Simulation summary

amorphous In-Ga-O with In:Ga = 1:2, Ga atom (bonded to 4 O; 3.86 Å from the defect) at an O vacancy (charge +2; the missing O was bonded to 1 In and 2 Ga; nearest metals Ga at 2.1 Å, In at 2.1 Å, Ga at 2.2 Å, Ga at 2.6 Å and Ga at 3.4 Å) | LAK on r2SCAN geometries (remark: such values missed their lab check; a learned potential made the glass) | ⁷¹Ga quadrupole coupling constant (C_Q): 21.8 MHz
non-crystalline In–Ga–Zn oxide with [In]:[Ga]:[Zn] = 3:2:1, Ga atom (neighbours O at 1.86, 1.87 and 1.88 Å; H at 1.57 Å; nearest metal Zn at 3.15 Å; 1.57 Å from the defect) at an O vacancy with one H 3.5 Å away (charge -1; as H on metal; the missing O was bonded to 1 Ga and 3 Zn; the metals nearest to the vacant site are Zn at 1.5 Å, Ga at 1.7 Å, Zn at 2.0 Å, In at 3.3 Å and Ga at 3.5 Å) | HSE06 on r2SCAN geometries (remark: such values missed their lab check; a learned potential made the glass; metals trap two of the electrons, and in HSE06 such forms are almost never as stable as charge +1) | ⁷¹Ga quadrupole coupling constant (C_Q): -15.2 MHz | electric-field-gradient (EFG) asymmetry η: 0.79
amorphous Ga-Zn-O with Ga:Zn = 5:1, Ga atom (bonded to 4 O; 3.55 Å from the defect) at an O vacancy holding two H (charge +2; as one H on metal and a hydroxyl; the missing O was bonded to 3 Ga; nearest metals Ga at 1.6 Å, Ga at 2.6 Å, Ga at 3.0 Å, Ga at 3.3 Å and Ga at 3.3 Å) | r²SCAN (remark: such values missed their lab check; a learned potential made the glass) | ⁷¹Ga quadrupole coupling constant (C_Q): 14.2 MHz | electric-field-gradient (EFG) asymmetry η: 0.78
InGaZnO4 quenched into the amorphous state at 270 K ps⁻¹, Ga atom (bonded to 4 O; to 5 O without the defect; 2.96 Å from the defect) at an O vacancy with one H 3.6 Å away (charge -1; as H on metal; the missing O was bonded to 2 In and 1 Ga; the metals nearest to the vacant site are Zn at 1.5 Å, In at 1.9 Å, Zn at 2.1 Å, Zn at 2.6 Å and Ga at 3.0 Å) | r²SCAN (remark: such values missed their lab check; a learned potential made the glass; metals trap two of the electrons, and in HSE06 such forms are almost never as stable as charge +1; includes a lasting rearrangement of the glass) | ⁷¹Ga quadrupole coupling constant (C_Q): 13.9 MHz | electric-field-gradient (EFG) asymmetry η: 0.83
amorphous Ga-Zn oxide (Ga:Zn = 1:1), Ga atom (neighbours O at 1.81, 1.82, 1.83 and 1.88 Å; nearest metal Zn at 3.12 Å; 2.46 Å from the defect) at interstitial H (charge +1; as a hydroxyl; nearest metals Zn at 2.5 Å, Ga at 2.5 Å, Ga at 2.5 Å, Ga at 2.6 Å and Zn at 2.8 Å) | r²SCAN (remark: such values missed their lab check; a learned potential made the glass; includes a lasting rearrangement of the glass) | ⁷¹Ga quadrupole coupling constant (C_Q): -8.2 MHz | electric-field-gradient (EFG) asymmetry η: 0.58
non-crystalline In–Ga–Zn oxide with [In]:[Ga]:[Zn] = 1:4:1, Ga atom (bonded to 4 O; 3.86 Å from the defect) at interstitial H (charge -1; as a hydroxyl; nearest metals Ga at 2.4 Å, Ga at 2.5 Å, Ga at 2.6 Å, Ga at 3.0 Å and In at 3.1 Å) | r²SCAN (remark: such values missed their lab check; a learned potential made the glass; metals trap two of the electrons, and in HSE06 such forms are almost never as stable as charge +1) | ⁷¹Ga quadrupole coupling constant (C_Q): 6.7 MHz | electric-field-gradient (EFG) asymmetry η: 0.10
amorphous In-Ga-Zn oxide (In:Ga:Zn = 2:3:1), Ga atom (bonded to 4 O at 1.80 to 1.86 Å) (the lower in coupling of 2 such), defect-free, quenched sample 7 | r²SCAN (remark: such values missed their lab check; a learned potential made the glass) | ⁷¹Ga quadrupole coupling constant (C_Q): -8.9 MHz | electric-field-gradient (EFG) asymmetry η: 0.49
non-crystalline In–Ga–Zn oxide with [In]:[Ga]:[Zn] = 2:1:3, Ga atom (bonded to 4 O; 3.05 Å from the defect) at interstitial H (charge +1; as a hydroxyl; nearest metals In at 2.7 Å, In at 2.8 Å, Zn at 2.8 Å, Zn at 2.8 Å and Ga at 3.1 Å) | LAK on r2SCAN geometries (remark: such values missed their lab check; a learned potential made the glass; includes a lasting rearrangement of the glass; the sign means little, as η is near 1) | ⁷¹Ga quadrupole coupling constant (C_Q): 12.8 MHz